Computed values

When YPd₅S [No. 123] is calculated with GGA-PBEsol (remark: without LO-TO splitting), the ω_max(Γ) is 271 cm^-1.